Computed values

a-SiO<sub>2</sub> surface at a coverage of 4.1 F nm⁻², etch step (*O)SiF3 + COF2(g) → *OCOF + SiF4(g) (COF2 breaking the last Si-O back bond; once the site has reacted with 1 HF), at the Si that starts bonded to F at 1.56, F at 1.57, F at 1.57 and O at 1.61 Å, whose 1.61 Å bond breaks, 1.45 nm² cell by HSE06-D3(BJ)//r²SCAN+rVV10 (remark: r2SCAN+rVV10 missed its lab check on barriers; one patch of a glass that a learned potential made; one site of one small amorphous model; the surface is metastable, as it has a lower form) -> E<sub>act</sub> (adsorbed reactants → TS) 1.44 eV, barrier height relative to the separated reactants 1.25 eV, reverse barrier from the adsorbed products 1.91 eV, overall activation energy (maximum energy rise from any state to any later state, desorption included) 1.44 eV
InGaZnO<sub>4</sub> with an amorphous structure, O atom (bonded to 2 Ga and 1 Zn; 2.80 Å from the defect) at an O vacancy holding one H (charge -1; as H on metal; the missing O was bonded to 1 Ga and 2 Zn; nearest metals Ga at 1.8 Å, Zn at 2.1 Å, In at 2.5 Å, Zn at 3.0 Å and Zn at 3.4 Å) by r2SCAN meta-GGA (remark: not checked against measurements; a learned potential made the glass; metals trap two of the electrons, and in HSE06 such forms are almost never as stable as charge +1; includes a lasting rearrangement of the glass; without the cell's charged background, about 0.2 eV higher per unit of positive charge; with the core hole its sign may differ) -> O 1s binding energy shift in the initial-state approximation, relative to the O mean in the pristine film -0.13 eV, initial-state contribution to the O 1s binding energy shift, referenced to the same atom with no defect present -0.50 eV